- Fe-Ni-Sn compound FeNi9Sn2 [P4/mmm]: r2SCAN net magnetic moment 0.51 μB/atom
- Y-Co-Zn compound Y6CoZn5 [Immm]: r2SCAN net magnetic moment 0.00 μB/atom
- C24H22CuN4O10S2 [P-1]: r2SCAN+rVV10 net magnetic moment 0.02 μB/atom
- Ce2HfGeN5 [Cmc2_1]: r2SCAN net magnetic moment 0.09 μB/atom